Computed values

| formula | case | method | remark | result |
|---|---|---|---|---|
| Pca2_1 ZrO2 (101) slab in vacuum (8 cation layers) | polar c direction, ε∥ = +1.5% (biaxial), both faces bare | one-shot HSE06 on r²SCAN+rVV10 orbitals and geometries | not checked against measurements; it may have no barrier to the lower form; only metastable; the k-mesh can miss a band edge | bulk-based EA of the positively polarized surface 1.08 eV; electron affinity χ of the negatively poled surface, referenced to the bulk conduction band minimum 2.34 eV |
| Pca2_1 HfO2 (101) slab in vacuum (12 cation layers) | polarization along c, 1 OH⁻ adsorbed on the positive surface and 1 H⁺ on the negative surface per 36 Å² cell | one-shot HSE06 on r²SCAN+rVV10 orbitals and geometries | not checked against measurements; sensitive to the arrangement of H; the k-mesh can miss a band edge | bulk-based EA of the positively polarized surface 0.98 eV; electron affinity χ of the negatively poled surface, referenced to the bulk conduction band minimum 0.58 eV |
| free-standing Hf0.5Zr0.5O2 slab (parent phase: non-polar orthorhombic Pbcn, orientation: (100), cation layers: 6) | uncapped, strained -1.5% along both in-plane axes, Hf and Zr each occupying every other cation plane, face indexed on a 4.9 × 5.7 × 5.2 Å lattice | HSE06 on r²SCAN+rVV10 geometries | not checked against measurements; it may have no barrier to the lower form; only metastable; the k-mesh can miss a band edge | electron affinity χ referenced to the bulk CBM on the side with the higher vacuum level 2.73 eV; electron affinity from the bulk CBM at the surface with the lower vacuum level 2.25 eV |